DFT results

At the r2SCAN+D3(BJ) level, monoclinic As2Te3 (+4.5% shear strain between [001] and [010]) (remark: doubtful) shows an electron effective mass of 0.17 mₑ. Experimentally, unstrained As2Te3 (C2/m) has an electron mass of 0.36 m_e (300 K).
According to HSE06 hybrid DFT, Ge6SSe4Te in Cm, monoclinic (at 3 GPa) has a calculated E_gap of 0.42 eV.
According to DFT (PBEsol), CrPt12Zn3 in P4/mmm, tetragonal (-1.5% biaxial strain in the (001) plane) has a calculated E_gap of 0.00 eV.
At the DFT (PBEsol) level, Au3In2 in Fddd, orthorhombic (remark: doubtful: it relaxed to a cell whose proportions differ from the given one's by over 8%) shows a N(E) within ~0.2 eV of EF of 0.292 states/eV per atom and a structural energy difference relative to the P-3m1 form of 74.67 meV/atom.
According to MACE-MPA-0 (machine-learned potential), Ca2CdAsBi in Cmc21, orthorhombic has a volume per atom of 28.4 Å3/atom.
At the PET-OMAD-S (machine-learned potential) level, CuZnHgBS4 in I-4, tetragonal shows a single-crystal elastic constant C44 of 44.71 GPa, a Poisson's ratio (Hill) of 0.322, a vL (polycrystal) of 4.899 km/s, a transverse sound velocity vt of the polycrystalline aggregate of 2.510 km/s and a ΘD (elastic) of 322.9 K.
According to DFT (PBEsol), CaAg2GeO4 in I222 has a R(589 nm) of 17.26 %, a n at 589 nm of 2.405, an extinction coefficient k at 589 nm of 0.183, a n at 193 nm of 1.857 and an extinction coefficient k at 193 nm of 0.790.
According to HLE17, LaAuO2 in Pnnm (+1% biaxial strain in the (010) plane) has a harmonic mean of the directional hole effective masses of 1.305 mₑ.